Computed values

formula & symmetry & system & theory & remark & result \\
\hline
gas-phase abstraction Co(EtCp)2 + H → Co(cyclo[C(CHCH3)CHCHCHCH])(EtCp) + H2 & - & - & transition-state theory with Eckart tunneling on PBE0-D3(BJ)//ωB97X-D3(BJ) & not checked against measurements & log10 of the rate constant in cm³ molecule⁻¹ s⁻¹ (100 °C, high-pressure limit) -11.0; log10 of the rate constant in cm³ molecule⁻¹ s⁻¹ (200 °C, high-pressure limit) -10.9; log10 of the rate constant in cm³ molecule⁻¹ s⁻¹ (300 °C, high-pressure limit) -10.8; log10 of the rate constant in cm³ molecule⁻¹ s⁻¹ (400 °C, high-pressure limit) -10.7 \\
amorphous mixed oxide of indium, gallium and zinc in the atomic proportions 3:2:1 & - & O atom (bonded to 2 In and 1 Ga; 2.92 Å from the defect) at an O vacancy (charge 0; the missing O was bonded to 2 In and 1 Ga; nearest metals In at 1.5 Å, In at 1.8 Å, Ga at 2.2 Å, In at 3.6 Å and Ga at 3.7 Å) & r2SCAN & such values missed their lab check; a learned potential made the glass; the structure isn't a minimum in HSE06 & quadrupole coupling C_Q of ¹⁷O 4.00 MHz; field-gradient asymmetry η 0.24 \\
single Ag adatom on the adsorbate-free W-terminated WC(0001) face & - & - & transition-state theory on RPBE with r2SCAN+rVV10's prefactor & the same calculation in r2SCAN+rVV10 missed its lab check on barriers; only a scale, as the barrier is under 3 kT & rate per path of hopping in the easiest direction (250 °C) 1.2e+11 s⁻¹; rate per path of hopping in the easiest direction (400 °C) 2.1e+11 s⁻¹ \\
theta-Al2O3 & C2/m & Hf on Al's site next to N on O's site, charge -1, spin 1/2, on the Al site with 6 O at a mean 1.93 Å and the O site with 4 Al at a mean 1.93 Å, about Cs symmetry & PBEsol on HSE06 geometries & - & net spin on all the Al atoms 0.29 electrons; net spin on all the Hf atoms 0.32 electrons; net spin on all the N atoms 0.00 electrons; net spin on all the O atoms 0.39 electrons \\
C & #227 & B–B defect pair (BC–BC), charge -1, spin 1/2, about D3d symmetry, nucleus: C with 4 C at 1.54 to 1.55 Å, 2.85 Å from the atom with the most spin, mean of 6 alike & HSE06 & - & principal ¹³C hyperfine value (smallest in size) -1.30 MHz; principal ¹³C hyperfine value (middle in size) -2.22 MHz; principal ¹³C hyperfine value (largest in size) -2.41 MHz; core-polarization part of the isotropic ¹³C hyperfine coupling 0.17 MHz \\
TiO2 glass & - & reaction Ti-O + H2S → Ti-SH + H-O of one molecule with one Ti-O bond, scission of a representative 2.17 Å bond, with 6 O around the attacked titanium and 3 Ti around the leaving oxygen, whose other bonds lie 102° and 112° from it & rev-vdW-DF2 on r2SCAN+rVV10 geometries & not checked against measurements; a learned potential made the glass; other bonds change too; the search is unsure in glasses with a metal; includes a lasting rearrangement of the glass & energy of the molecule beside the bond before it reacts (relative to the free gas and the empty glass) 3.73 eV \\
amorphous mixed oxide of indium, gallium and zinc in the atomic proportions 2:3:1 & - & O atom (bonded to 3 Ga; 3.46 Å from the defect) at interstitial H (charge -1; as a hydroxyl; nearest metals Ga at 2.3 Å, Ga at 2.4 Å, In at 2.7 Å, In at 2.8 Å and In at 3.0 Å) & r2SCAN & not checked against measurements; a learned potential made the glass; metals trap two of the electrons, and in HSE06 such forms are almost never as stable as charge +1; includes a lasting rearrangement of the glass; without the cell's charged background, about 0.2 eV higher per unit of positive charge; with the core hole its sign may differ & initial-state O 1s binding-energy shift (relative to its element's mean in the defect-free film) 0.23 eV; initial-state O 1s binding-energy shift (relative to the same atom without the defect) 0.25 eV \\
alpha-quartz SiO2 & P3221 & Hf on Si's site next to interstitial F, net spin 1 μB at charge 0 and 0 μB at charge -1, in a metastable form at charge 0 & HSE06 + one-dimensional multiphonon theory & the carrier changes its orbital on the way; from an extrapolated curve; near or past the s-wave limit, so it only shows fast capture; such values missed their lab check badly, and real capture can be far faster & direct multiphonon capture cross-section at 300 K (hole capture at charge -1) 1.7e-12 cm²; direct multiphonon capture cross-section at 150 K (hole capture at charge -1) 3.2e-12 cm²; direct multiphonon capture cross-section at 450 K (hole capture at charge -1) 1.1e-12 cm²; direct multiphonon capture coefficient at 300 K (hole capture at charge -1) 9.6e-06 cm³/s; activation energy of the capture cross-section near 300 K (hole capture at charge -1) -0.02 eV \\
amorphous HfO2 (6.7 OH per nm²) after substitution of Cl for OH at 1.7 per nm² & - & recoil ejection of HfCl from the surface, collective outward surface-normal recoil of 13.71 eV on HfCl with its co-shared ligands, 6 Hf-O and 1 Cl-Hf substrate bonds, Hf 3.57 Å below the highest atom, 1.19 nm² cell, 0 K, one trajectory & r2SCAN molecular dynamics & may be off, as the trajectory didn't conserve energy well; a learned potential made the glass & gain in potential energy (at 14.8 fs) 2.00 eV; gain in potential energy (at 32.8 fs) 4.91 eV; gain in potential energy (at 53.8 fs) 6.98 eV; gain in potential energy (at 80.8 fs) 8.32 eV; gain in potential energy (at 112.3 fs) 9.18 eV; gain in potential energy (at 148.3 fs) 9.55 eV \\
reaction Al(CH3CH(CH2)CH3)3I* → Al(CH3CH(CH2)CH3)2I* + CH3CH(CH2)CH3* on Al/Cu-terminated θ-CuAl2(101) & - & - & RPBE//rev-vdW-DF2 & an earlier saddle may be higher; only an estimate, as no saddle converged & activation barrier from the adsorbed reactant 0.47 eV \\
clean Rh(111) surface & - & surface Rh atom (bonded to 9 Rh, and to O of the adsorbate; 0.1 Å above the adsorbate-free surface's top heavy atom) beside intact adsorbed SiMe3(OH), adsorbate coverage of 1.01 per nm² & r2SCAN ΔSCF on r2SCAN+rVV10 geometries & its lab check passed, but had no case like this & core-level Rh 3d5/2 binding energy (from the Fermi level, calibrated to one measured line) 307.02 eV; core-level Rh 3d5/2 binding-energy shift (relative to the substrate's own line) -0.20 eV; initial-state part of the Rh 3d5/2 shift (relative to the substrate's own line) -0.26 eV; final-state (screening) part of the Rh 3d5/2 shift (relative to the substrate's own line) 0.06 eV \\
gas-phase dissociative ionization e⁻ + TaCl4(hfac) → TaCl3(hfac)⁺ + Cl + 2 e⁻ & - & hfac: hexafluoroacetylacetonato & B2GP-PLYP-D3(BJ)//ωB97X-D3(BJ) & not checked against measurements & thermochemical threshold energy at 0 K 10.74 eV \\